First-principles data

Crystal & System & Functional & Remark & C 1s core-level binding-energy shift relative to C bonded to 3 H and N in gaseous Zr(NMe2)4, averaged over 8 such atoms [eV] & Initial-state part of the C 1s shift (relative to C bonded to 3 H and N in gaseous Zr(NMe2)4, a mean over 8 such atoms) [eV] & Final-state (screening) component of the C 1s core-level shift relative to C bonded to 3 H and one N neighbour in gaseous tetrakis(dimethylamido)zirconium, averaged over 8 such atoms [eV] \\
\hline
α-cristobalite SiO₂(101) with 4.9 Q³ silanols/nm² & C atom (in C8H26N4Zr; bonded to 3 H and N; one of 8 alike) of reacted Zr(NMe2)4 (turned into C8H26N4Zr (with H2 from the slab, on O)), coverage = 0.61/nm2 & r2SCAN ΔSCF on r2SCAN+rVV10 geometries & not checked against measurements; other products may be lower & 0.46 & 1.02 & -0.56 \\